Calculations on Ba$_3$BiN$_2$ in Cmcm, orthorhombic with r2SCAN+rVV10 yield an electron mass (along a) of 0.29 m_e, an electron mass (along b) of 0.88 m_e and an electron mass (along c) of 1.2 m_e.
Calculations on CsCuNiF$_5$ in Imma, orthorhombic with r2SCAN+U yield an electron mass (along c) of 1.7 m_e, an electron mass (along b) of 2.3 m_e and an electron mass (along a) of 11 m_e.
With r2SCAN meta-GGA, we obtain for Na2Tm2B2TeO10 in P21/c an electron mass (at 4° from the normal to the ab plane) of 0.59 m_e, an electron mass (along b) of 0.67 m_e and an electron mass (at 4° from a) of 0.93 m_e.
Calculations on FrLa$_2$F$_7$ in Cmmm, orthorhombic with r2SCAN meta-GGA yield an electron mass (along a) of 0.55 m_e, an electron mass (along c) of 0.63 m_e and an electron mass (along b) of 0.63 m_e.